1T-SnSe2 [P-3m1], sheet, 3 layers
functional: DFT-LDA
ionization energy: 6.1 eV

rutile O2Sn (1 0 0) [P42/mnm], 4.8 Å thick film
functional: DFT (PBEsol)
ionization energy: 8.1 eV
measured: O2Sn (P42/mnm): ionisation energy = 8.6 eV

ordered Hg0.5Zn0.5Te (11-20) [R3m], 11.1 Å thick film
functional: PBEsol+D3
ionization energy: 5.1 eV

SSeZr, 2D sheet
functional: DFT (PBEsol)
ionization energy: 5.8 eV

AsTl (1 1 0) [F-43m], 6.7 Å thick film
functional: r2SCAN meta-GGA
ionization energy: 4.9 eV

ordered InSe0.5S0.5 [P3m1], 2D sheet, 1 layer thick
functional: PBE+D3(BJ)
remark: doubtful
ionization energy: 6.3 eV

SiGe [P3m1], (11-20) surface, 6.0 Å film, hydrogen-capped
functional: DFT-LDA
ionization energy: 4.8 eV

rock-salt FK (1 1 0), 5.6 Å thick film
functional: PBE+D3(BJ)
ionization energy: 5.4 eV
measured: FK (Fm-3m): ionisation energy = 10.44 eV (photoelectric threshold)

ordered Mg0.5Cd0.25Zn0.25O (0 1 0) [Amm2], 16.0 Å thick film
functional: HSE06@PBE
ionization energy: 7.0 eV

rock-salt PbTe (0 0 1), 19.7 Å thick film
functional: r²SCAN+rVV10
ionization energy: 4.9 eV
measured: PbTe (Fm-3m): ionisation energy = 5 eV (photoemission threshold)

orthorhombic tridymite (SiO2) [C2221], (110) surface, 13.2 Å film
functional: PBE+D3
ionization energy: 6.5 eV
measured: SiO2 (amorphous): ionisation energy = 9.4 eV

ordered AlP0.5As0.5 (11-20) [P3m1], 11.9 Å thick film
functional: DFT (PBE)
ionization energy: 5.5 eV